| formula | symmetry | system | method | result |
|---|---|---|---|---|
| HfZr2N3(110) surface | I4/mmm, tetragonal | 9.2 Å film | rev-vdW-DF2 | calculated bandgap 0.00 eV |
| Al3AsSb2(010) surface | Imm2, orthorhombic | 6.3 Å film | PBE0@PBE | electron affinity χ 4.54 eV |